Simulation summary

At the GGA-PBEsol level, GeSiC2 (space group R3m) (+1% (0001) biaxial strain) shows a strain perpendicular to the (0001) plane of -0.177 %.

According to GGA-PBEsol, α-boron (space group R-3m) (-2% (0001) biaxial strain) has a strain perpendicular to the (0001) plane of 0.327 %.

According to GGA-PBEsol, ZnSiN2 (zinc silicon nitride) (space group R3m) (-4.5% (0001) biaxial strain) has a strain perpendicular to the (0001) plane of 2.433 %.

According to GGA-PBEsol, rhombohedral germanium telluride (-2% (0001) biaxial strain) has a strain perpendicular to the (0001) plane of 1.910 %.

At the PBE+D3(BJ) level, H2CdO2 (space group P-3m1) (-1% (0001) biaxial strain) shows a strain perpendicular to the (0001) plane of 0.844 %.

According to GGA-PBEsol, Ba2N (dibarium nitride) (space group R-3m) (+3% (0001) biaxial strain) has a strain perpendicular to the (0001) plane of -0.929 %.

At the GGA-PBEsol level, BeZn2S2Se (space group P3m1) (+3% (0001) biaxial strain) shows a strain perpendicular to the (0001) plane of -1.673 %.